We ran revTPSS on AlGaIn2N4 (space group Amm2) (+1% uniaxial strain along [100], other dimensions held) and found that its energy relative to the unstrained cell is 0.868 meV/atom and its uniaxial stress, positive in tension is 2.715 GPa.
When wurtzite AlP (space group P6_3mc) (-2.25% biaxial strain in the (0001) plane, other dimensions held) is calculated with GGA-PBEsol, the hole mass (harmonic mean over directions) is 0.443 m_e, the energy relative to the unstrained cell is 14.43 meV/atom and the mean in-plane stress, positive in tension is -5.240 GPa.
When C6H4N2O (space group P2_1/c) is calculated with LDA, the calculated smallest direct gap is 2.507 eV.
When In2LiTe3I (space group Cm) is calculated with LDA (remark: doubtful: it includes the strain energy of another functional's geometry), the formation energy is -0.54 eV per atom.
When Ru3RhCo3 (space group R3m) is calculated with MACE-MPA-0 (machine-learned potential), the formation energy is 0.17 eV per atom.
When Sn4GeTe5 (space group I4) (+3% biaxial strain in the (001) plane) is calculated with r²SCAN, the volume is 33.5 Å³ per atom.
When Pb2RhHf6 (space group P-62m) (+2% uniaxial strain along [0001]) is calculated with r2SCAN-L, the density of states within about 0.2 eV of the Fermi level is 0.817 states/eV per atom.
We ran r2SCAN+rVV10 on Ag5Pt3 (space group Cmmm) (remark: doubtful: it includes the strain energy of another functional's geometry) and found that its energy relative to the R-3m structure is 47.82 meV/atom.